Simulation summary

Task: estimate the r2SCAN+U+rVV10 shifted to the HSE06 gap result for Cs$_{3}$TlV$_{2}$Cl$_{9}$ (space group C2/m, No. 12).
Answer: direct absorption coefficient at 589 nm 0.88 per μm and photovoltaic efficiency limit of a 0.5 μm film from direct optical transitions 4.7 %

Q: What does r2SCAN+rVV10 shifted to the HSE06 gap give for AuGa$_{4}$S$_{7}$ (space group Pmn2$_{1}$, No. 31)?
A: The direct absorption coefficient at 589 nm is 9.1 per μm.

Q: What does r2SCAN shifted to the HSE06 gap give for Li$_{4}$RhO$_{4}$ (space group P-1, No. 2)?
A: The direct absorption coefficient at 589 nm is 24 per μm.

Task: estimate the r2SCAN+rVV10 shifted to the HSE06 gap result for PdPuCl$_{6}$ (space group C2/m, No. 12).
Answer: direct absorption coefficient at 589 nm 5.0 per μm

Q: What does r2SCAN shifted to the HSE06 gap give for RaLa$_{2}$FeS$_{5}$ (space group I4/mcm, No. 140)?
A: The direct absorption coefficient at 589 nm is 32 per μm.

Q: What does r2SCAN+rVV10 shifted to the HSE06 gap give for AgRuBrCl$_{6}$ (space group P1, No. 1)?
A: The direct absorption coefficient at 589 nm is 12 per μm and the photovoltaic efficiency limit of a 0.5 μm film from direct optical transitions is 28.5 %.

Q: What does r2SCAN+rVV10 shifted to the HSE06 gap give for FeGeOTe (space group Pbcm, No. 57)?
A: The direct absorption coefficient at 589 nm is 63 per μm.

Task: estimate the r2SCAN+U shifted to the HSE06 gap result for ordered CrSn$_{0.5}$Ge$_{0.5}$O$_{4}$ (space group C2/m, No. 12).
Answer: direct absorption coefficient at 589 nm 15 per μm

Task: estimate the r2SCAN+U+rVV10 shifted to the HSE06 gap result for K$_{2}$InVCl$_{6}$ (space group P-1, No. 2).
Answer: direct absorption coefficient at 589 nm 18 per μm and photovoltaic efficiency limit of a 0.5 μm film from direct optical transitions 23.6 %

Task: estimate the r2SCAN+U shifted to the HSE06 gap result for BaLa$_{3}$Ti$_{4}$O$_{12}$ (space group P1, No. 1).
Answer: direct absorption coefficient at 589 nm 29 per μm

Task: estimate the r2SCAN+U shifted to the HSE06 gap result for Ti$_{5}$TaO$_{12}$ (space group C2/m, No. 12).
Answer: direct absorption coefficient at 589 nm 7.6 per μm

Task: estimate the r2SCAN+rVV10 shifted to the HSE06 gap result for ordered CaAs$_{0.5}$P$_{0.5}$ (space group P-6m2, No. 187).
Answer: direct absorption coefficient at 589 nm 5.2 per μm

Q: What does r2SCAN+rVV10 shifted to the HSE06 gap give for C24H12B2N4O4 (space group P-1)?
A: The direct absorption coefficient at 589 nm is 24 per μm.

Task: estimate the r2SCAN+U shifted to the HSE06 gap result for CaYFe$_{2}$O$_{6}$ (space group Pmn2$_{1}$, No. 31).
Answer: direct absorption coefficient at 589 nm 22 per μm

Q: What does r2SCAN shifted to the HSE06 gap give for NaIrIO$_{6}$ (space group P312, No. 149)?
A: The direct absorption coefficient at 589 nm is 15 per μm.

Task: estimate the r2SCAN+rVV10 shifted to the HSE06 gap result for NH$_{4}$NiWSe$_{4}$ (space group P1, No. 1).
Answer: direct absorption coefficient at 589 nm 6.5 per μm

Q: What does r2SCAN+rVV10 shifted to the HSE06 gap give for GeTe (space group Cmcm, No. 63)?
A: The direct absorption coefficient at 589 nm is 110 per μm.

Task: estimate the r2SCAN+rVV10 shifted to the HSE06 gap result for Rb$_{3}$PmSb$_{2}$Te$_{6}$ (space group C2/m, No. 12) (remark: 4f levels left out).
Answer: direct absorption coefficient at 589 nm 4.7 per μm

Task: estimate the r2SCAN+rVV10 shifted to the HSE06 gap result for Rb$_{2}$Cu$_{2}$PdBr$_{6}$ (space group C2/m, No. 12).
Answer: direct absorption coefficient at 589 nm 21 per μm

Q: What does r2SCAN+rVV10 shifted to the HSE06 gap give for Cs$_{2}$K$_{2}$HgBi$_{2}$ (space group R-3m, No. 166)?
A: The direct absorption coefficient at 589 nm is 18 per μm.

Q: What does r2SCAN+rVV10 shifted to the HSE06 gap give for Cs2TiI4Cl2 (space group C2/m, No. 12)?
A: The direct absorption coefficient at 589 nm is 6.8 per μm.

Task: estimate the r2SCAN shifted to the HSE06 gap result for Ba6Fe8S15 (space group I4/m).
Answer: direct absorption coefficient at 589 nm 13 per μm

Task: estimate the r2SCAN+rVV10 shifted to the HSE06 gap result for Sb$_{2}$S$_{3}$ (space group P2$_{1}$/m, No. 11).
Answer: direct absorption coefficient at 589 nm 20 per μm

Q: What does r2SCAN shifted to the HSE06 gap give for NaIrF$_{6}$ (space group R-3, No. 148)?
A: The direct absorption coefficient at 589 nm is 8.9 per μm.

Task: estimate the r2SCAN+rVV10 shifted to the HSE06 gap result for RbAuPuSe$_{3}$ (space group Cmcm, No. 63).
Answer: direct absorption coefficient at 589 nm 15 per μm

Q: What does r2SCAN shifted to the HSE06 gap + spin-orbit coupling give for Cs2PdAt2Cl4 (space group I4/mmm)?
A: The direct absorption coefficient at 589 nm is 29 per μm.

Task: estimate the r2SCAN shifted to the HSE06 gap result for CsAuF3 (space group C2/m).
Answer: direct absorption coefficient at 589 nm 3.1 per μm

Task: estimate the r2SCAN+rVV10 shifted to the HSE06 gap result for PtSe$_{2}$Cl$_{2}$ (space group C2/m, No. 12).
Answer: direct absorption coefficient at 589 nm 20 per μm

Task: estimate the r2SCAN+rVV10 shifted to the HSE06 gap result for CsBiZnTe$_{3}$ (space group Cmcm, No. 63).
Answer: direct absorption coefficient at 589 nm 26 per μm

Q: What does r2SCAN shifted to the HSE06 gap give for IrSe$_{2}$F (space group C2/m, No. 12)?
A: The direct absorption coefficient at 589 nm is 13 per μm.

Q: What does r2SCAN+rVV10 shifted to the HSE06 gap give for CsRbTe$_{5}$ (space group Cm, No. 8)?
A: The direct absorption coefficient at 589 nm is 25 per μm.

Q: What does r2SCAN+rVV10 shifted to the HSE06 gap give for FrAuPo$_{2}$ (space group P4/mbm, No. 127)?
A: The direct absorption coefficient at 589 nm is 44 per μm and the photovoltaic efficiency limit of a 0.5 μm film from direct optical transitions is 19.8 %.